Vacancies created by randomly removing Si atoms in dicobalt silicide (No. 62) (19% Si-site defects, equivalent to 6.2 in every 100 lattice sites, spins initialized ferromagnetically) was studied in DFT-PBEsol (remark: not fully relaxed), where its typical distance from Si to the nearest Si equals 3.01 Å, its typical distance from Si to the nearest Co equals 2.25 Å and its typical distance from Co to the nearest Co equals 2.41 Å.
A free-standing 0.79 nm diameter [10-10] nanowire of Al3Ir (P63/mmc) (24 atoms per repeat, as Al18Ir6) was studied in PBEsol + non-self-consistent spin-orbit coupling on rescaled r²SCAN geometries, where its density of states at the Fermi level equals 0.473 states/(eV atom).
Within rev-vdW-DF2, SiCl4 on Cp-covered NiSi(111) (mixed Ni/Si termination, initially 1.9 Cp ligands per nm²) (surface cell area 1.54 nm²) (remark: this method missed its lab check on clean surfaces) is found to have an adsorption energy (negative if bound) of -0.49 eV.
Within DFT-r2SCAN, P on Sb's site at the Sb core of the 90° Shockley partial in GaSb (F-43m) (Burgers vector 1/6⟨112⟩, line along ⟨110⟩, glide plane (111), core structure: glide set, with the double-period reconstruction, one defect per 17.3 Å of line) (remark: this method missed its lab check in Si) is found to have a binding energy to the dislocation (positive if they attract, Fermi level 0.07 eV above the valence band) of 0.39 eV and a binding energy to the dislocation (positive if they attract, Fermi level 0.35 eV above the valence band) of 0.39 eV.
Within HSE06 at r²SCAN's lattice, Ga_Al–N_O in α-aluminium oxide (No. 167) (C1-symmetric defect with net charge -1) is found to have a mean distance from N to 2 Al neighbours (for the defect's N) of 1.850 Å.
the reaction CO* → C* + O* on Mo(110) precovered with 2.3 acac per nm² (1.75 nm² cell, acac: acetylacetonate) was studied in harmonic transition-state theory on optB88-vdW//rev-vdW-DF2 (remark: the same calculation in rev-vdW-DF2 missed its lab check on clean surfaces' barriers; the layer has a lower arrangement that the search missed; any barrier to entering the layer is left out), where its log10 of the reaction probability per collision from the gas (300 °C, if the layer doesn't block it) equals 0.0.
Within r²SCAN on r²SCAN+rVV10 geometries, the reaction La-O + H2O → La-OH + H-O of one molecule with one La-O bond in glassy La2O3 (a single bond of length 2.45 Å selected for low TS energy, target La bound to 6 O, departing O bound to 4 La at 91°, 102° and 152° from the bond) (remark: barely checked against measurements; a learned potential made the glass; other bonds change too; probably about 0.2 eV too low, to judge by coupled cluster on molecules; the search is unsure in glasses with a metal; the attacked bond doesn't fully break) is found to have a transition-state energy (relative to the free gas and the empty glass) of -1.21 eV.
The V_Hf–Ar complex in hafnium mononitride (No. 225) (Ar coordinated by 6 N and 12 Hf, vacancy formation energy included, Ar referenced to Ar gas and removed Hf to elemental Hf) was studied in RPBE on rescaled r²SCAN geometries (remark: not checked against measurements), where its solution energy (without zero-point energy) equals 7.18 eV and its solution energy (with zero-point energy from r2SCAN) equals 7.24 eV.
Within PBEsol on HSE06 geometries, Mg_Zr–H_i in m-zirconium oxide (charge 0, spin 1/2, about C1 symmetry, nucleus: O with 1 Mg at 2.12 Å and 3 Zr at 2.15 to 2.26 Å, 2.61 Å from the atom with the most spin) (remark: this charge is never the stable one) is found to have an isotropic ¹⁷O hyperfine coupling a of -3.18 MHz, an axial ¹⁷O hyperfine coupling b (A∥ = a + 2b) of -6.63 MHz and a net spin on the atom (in its Voronoi cell) of 0.041 electrons.
The Fe_Pb defect in antiferroelectric lead zirconium oxide (at the 4g position with 4 O nearest neighbors at 2.50 Å on average) was studied in DFT-HSE06 (remark: less sure for a partly filled d or f shell; a charge may not be stable; the carriers may be the host's own; the host's gap is unsure; this method missed its lab check), where its transition level above valence band (+3/+2) equals 0.25 eV and its transition level below conduction band (+3/+2) equals 3.67 eV.
Within LAK on r²SCAN geometries, an In atom (bonded to 4 O; to 5 O without the defect; 2.48 Å from the defect) at an O vacancy (charge +2; the missing O was bonded to 1 In and 3 Zn; nearest metals Zn at 2.3 Å, Zn at 2.3 Å, Zn at 2.5 Å, In at 2.5 Å and Zn at 3.1 Å) in amorphous In-Zn oxide (In:Zn = 1:3) (remark: such values missed their lab check, which had only other elements; a learned potential made the glass; includes a lasting rearrangement of the glass) is found to have a quadrupole coupling C_Q of ¹¹⁵In of 437 MHz.
An F atom (bonded to 2 Zn of the surface) of reacted F2 (split into 2 × F (on Zn)) on fluorinated wurtzite ZnO(10-10), with 11.9 F per nm² (coverage 0.75 per nm²) was studied in HSE06 ΔSCF on r²SCAN+rVV10 geometries (remark: not checked against measurements; the surface is metastable, as it has a lower form; other products may be lower), where its core-level F 1s binding-energy shift (relative to F bonded to F in gaseous F2) equals -5.25 eV.
A surface Ni atom (bonded to 9 Ni, and to N of the adsorbate; 0.1 Å above the adsorbate-free surface's top heavy atom; one of 3 alike) beside the adsorbed product of the step Ti(NMe2)4 → Ti(NMe2)3* + NMe2* on pristine Ni(111) (θ = 1.20 nm⁻²) was studied in r²SCAN+rVV10 (remark: the product may have lower forms), where its shortest bond length Ni-Ni equals 2.41 Å, its longest bond length Ni-Ni equals 2.54 Å and its bond length Ni-N (to the adsorbate) equals 1.97 Å.
Within DD-RSH-CAM, the Pt_Al defect in ordered In0.75Al0.25As (No. 215) (chemically ordered alloy) (remark: a lower state may be missing) is found to have a zero phonon line (electron capture at charge +1) of 0.78 eV, a relaxation energy (electron capture at charge +1) of 0.12 eV, a mean phonon energy (electron capture at charge +1) of 22 meV, a lower bound on the Huang Rhys factor (electron capture at charge +1) of 5.4, a classical barrier to nonradiative capture (electron capture at charge +1) of 0.96 eV and an emission peak if radiative (electron capture at charge +1) of 0.67 eV.
Within rev-vdW-DF2, the reaction Zr(MeCp)* → Zr(cyclo[C(CH3)CHCCHCH])* + H* on Al-terminated D023-ZrAl3(110) (remark: this method missed its lab check) is found to have an activation barrier from the adsorbed reactant of 1.78 eV.
Zr on Nb's site in ferroelectric LiNbO3 (R3c) was studied in DFT-HSE06, where its distance from the Zr atom to its nearest neighbour, O (charge +1) equals 1.97 Å and its displacement of the Zr atom from the lattice site (charge +1) equals 0.16 Å.